Calculated properties

With CHGNet 0.3.0 (machine-learned potential), we obtain for a 2D sheet of HfSn2Te3S2Se a mixing energy relative to isostructural HfSn2S5Se and HfSn2Te5Se sheets of 16.62 meV per atom.